bare Cu(111) vs. a-SiO2 (4.1 OH/nm²), initial uptake of (cyclopentadienyl)tris(dimethylamido)hafnium after the inhibitor ethanethiol (100 Pa; a layer with a one-molecule gap in each cell wherever it stays), precursor at 10 Pa; transition-state theory on r2SCAN+rVV10 (no better than guessing on published processes) (remark: this method missed its lab check on sticking probabilities; first steps on ideal surfaces, not a film's selectivity; one patch of a glass that a learned potential made; the slab has a lower form; this approach missed its lab check on selectivity); log10 of the uptake selectivity for Cu(111) over SiO2 (ratio of rates) at 150 °C: -15.7
freestanding ZrO2 membrane with (111) faces and 3 cation layers, derived from the cubic Fm-3m polymorph, bare, held to its symmetry; HSE06 on r2SCAN+rVV10 geometries (remark: not checked against measurements; keeps its phase only while its symmetry is held; the k-mesh can miss a band edge); electron affinity measured from the bulk EC to the mean of the two surface vacuum levels: 2.82 eV
amorphous InGaZnO4, O atom (bonded to 2 In and 2 Zn at 2.00 to 2.20 Å), defect-free, quenched sample 1; r2SCAN with semicore states (remark: such values missed their lab check; a learned potential made the glass); nuclear quadrupole coupling constant C_Q of ¹⁷O: -1.79 MHz
otherwise H-covered Si(111), band of the bend of SiH bonded to three Si (2 modes per cell) at the reacting site after the step SiH4(g) → SiH3* + H* (at two neighbouring top atoms (bare Si and bare Si)), 1.2 nm² cell; GGA-PBEsol (remark: not checked against measurements; the product may have lower forms); out-of-plane IR intensity per cell: 0.1 km/mol